Formula & System & Functional & Closest N(ads)–Ru(surf) contact [Å] & Intramolecular N–H bond length of the adsorbed species [Å] \\
\hline
NH2 adsorbed on the (10-15) surface of ruthenium precovered with 1.2 dmpd per nm² & 1.69 nm² cell, dmpd: 2,4-dimethylpentadienyl & rev-vdW-DF2 & 2.10 & 1.02 \\